With rev-vdW-DF2, we obtain for trigonal Sn5S3Se7 (space group P3m1, trigonal) a formation energy of -0.38 eV/atom.